DFT results

| compound | space group | system | theory | margin of the class by G0W0 [eV] | inversion energy by G0W0 (negative if inverted) [eV] |
|---|---|---|---|---|---|
| HgGa₂SnAs₄ | I4̄ | start: HSE06 | G0W0 from HSE06 with spin-orbit coupling | 0.15 | 0.15 |